Na2Li2ZrS4 (C2/m) by hybrid DFT (HSE06) → average distance from S to its 3 nearest neighbors 2.469 Å
CoPt2Ni9 (P4/mmm), Ga substitutional on Pt (Ga_Pt), 1-in-8 replacement by PET-OMat-S (machine-learned potential) → substitution energy E_sub -0.7 eV
Zr2Ag4Zn3 (Fmmm), (001)-oriented surface, 20.1 Å thick by DFT (r2SCAN) → average nearest-neighbor distance ⟨dNN⟩ 2.700 Å, height difference between the highest and lowest nuclei in the film 18.23 Å, separation of the closest pair of atoms 2.506 Å
ordered Sc0.4In0.4Ga0.2N (Immm), (010)-oriented surface, 9.1 Å thick by DFT (r2SCAN) → surface formation energy 1.0 J/m²
anatase TiO2 (I41/amd), La substitutional on Ti (La_Ti), 1-in-10 replacement by vdW-DF2 (remark: doubtful: it relaxed to a cell whose proportions differ from the given one's by over 8%) → net magnetic moment of the simulation cell (spin only) 0.777 μ_B, maximum atom-resolved spin moment 0.143 μ_B
Rh2Ni3, (0001) film, about 10 Å thick ({111} on the underlying cubic axes) by DFT (LDA) (remark: doubtful) → electron work function 5.4 eV
TiTaCo2Al4 (Pmm2) by hybrid DFT (HSE06) → electronic density of states near the Fermi level (within about 0.4 eV) 0.263 states/eV per atom
Ir7Pt (Fm-3m), neutral vacant Ir site (Va_Ir) (next to 12 Ir), 32-atom supercell by MS-B86bl → electronic density of states near the Fermi level (within about 0.4 eV) 1.083 states/eV per atom
ordered In2BiSe0.25S0.75 (C222) by hybrid DFT (HSE06) → theoretical E_gap 0.0 eV
HfCo2Al5 (I4/mmm) by r2SCAN+rVV10 → electronic density of states near the Fermi level (within about 0.4 eV) 0.393 states/eV per atom
Cu2HgSiS3Se (Cm), (010)-oriented surface, 11.6 Å thick by HSE12s+SOC → ionization potential (IP) 6.5 eV
MgSc2Hf (R-3m), (10-10)-oriented surface, 5.5 Å thick by rVV10 → electron work function 3.7 eV
Pd2AuZn3 (P4/mmm) by DFT (PBEsol) → electronic density of states near the Fermi level (within about 0.4 eV) 0.289 states/eV per atom
Ru5Pt4 (I4/mmm) by hybrid DFT (HSE06) → theoretical E_gap 0.0 eV
Au7Ag2In2 (C2/m), neutral vacant Au site (Va_Au) (11-fold site), 33-atom cell, chemical potentials of the pure elements by r2SCAN+SOC (remark: doubtful: it includes the strain energy of another functional's geometry) → E_form 0.6 eV
CaMg4Ir (Pmma), Fe substitutional on Ir (Fe_Ir), 1-in-4 replacement by hybrid DFT (HSE06) → electronic density of states near the Fermi level (within about 0.4 eV) 0.440 states/eV per atom, spin polarisation near the Fermi level -1.04 %, net magnetic moment of the simulation cell (spin only) 2.66 μ_B, maximum atom-resolved spin moment 3.075 μ_B
MoN (P3m1), B substitutional on N (B_N), 1-in-18 replacement by hybrid DFT (HSE06) → electronic density of states near the Fermi level (within about 0.4 eV) 0.417 states/eV per atom
BaPdAgZn (R3m) by DFT (PBEsol) → ΔHf -0.4 eV atom⁻¹
TiPd6In (P4/mmm), vanadium substitutional on Ti, 1-in-4 replacement by r2SCAN+rVV10 → substitution energy E_sub 1.7 eV
Fr2NbBr6 (Fm-3m) by PET-MAD-S 1.6 (machine-learned potential) → lowest q = 0 optical phonon frequency ν_opt (minus sign if imaginary) -75.74 cm⁻¹
WIr5Al4 (P4/mmm), (110)-oriented surface, 4.1 Å thick by r2SCAN+D3(BJ)-ATM → surface formation energy 2.8 J/m²
Sc2In3AlN6 (Pmm2), neutral antisite Sc on the In sublattice (Sc_In) (site 3 of 3), 48-atom supercell by DD-r2SCANH → theoretical widest band gap in the vicinity of the Fermi level 2.399 eV, theoretical energy gap between occupied and unoccupied states 2.399 eV
rocksalt NpAs, (001)-oriented surface, 11.4 Å thick by DFT (LDA) (remark: doubtful: it includes the strain energy of another functional's geometry) → surface formation energy 1.2 J/m²
BaTa2O6 (P-31m), (11-20)-oriented surface, 8.0 Å thick by DFT (r2SCAN) → ionization potential (IP) 7.7 eV